| formula | symmetry | theory | remark | density of states N(E) averaged over approximately E_F ± 0.4 eV [states/eV per atom] |
|---|---|---|---|---|
| tetragonal HfZrCu2Si4 | No. 99 | PBEsol | doubtful | 0.346 |
| tetragonal Zr2Ti2Mg3Cd | No. 107 | optB88-vdW | - | 0.736 |